gas-phase dissociation SbCl3(OMe2) → SbCl2(OMe2) + Cl / r²SCAN-D4//ωB97X-D3(BJ) (remark: not checked against measurements) / bond dissociation energy (BDE) at 0 K 3.44 eV
gas-phase dissociation GeCl3(hfac) → GeCl2(hfac) + Cl, hfac: hexafluoroacetylacetonato / B2GP-PLYP-D3(BJ)//ωB97X-D3(BJ) (remark: not checked against measurements) / bond dissociation energy (BDE) at 0 K 2.96 eV
gas-phase dissociation Y(OMe)3 → Y(OMe)2 + OCH3 / CCSD(T)//ωB97X-D3(BJ) (remark: not checked against measurements) / bond dissociation energy (BDE) at 0 K 4.80 eV
gas-phase dissociation WCl5(OtBu) → WCl5 + OtBu / ωB97M-V//ωB97X-D3(BJ) (remark: not checked against measurements) / bond dissociation energy (BDE) at 0 K 2.81 eV
the gas-phase dissociation SeMe(OSiMe3) → SeMe + OSiMe3 / B2GP-PLYP-D3(BJ)//ωB97X-D3(BJ) (remark: not checked against measurements) / bond dissociation energy (BDE) at 0 K 2.83 eV
gas-phase dissociation AlMe(NMe2)2 → AlMe(NMe2) + NMe2 / CCSD(T)//ωB97X-D3(BJ) (remark: not checked against measurements) / bond dissociation energy (BDE) at 0 K 3.98 eV
gas-phase dissociation LaCl2(OEt) → LaCl2 + OEt / ωB97M-V//ωB97X-D3(BJ) (remark: not checked against measurements; a structure keeps a stray imaginary mode) / bond dissociation energy (BDE) at 0 K 5.02 eV
the gas-phase dissociation WF2Cl4 → WFCl4 + F / CCSD(T)//ωB97X-D3(BJ) (remark: not checked against measurements; some of this molecule's thresholds have a large triples correction) / bond dissociation energy (BDE) at 0 K 3.89 eV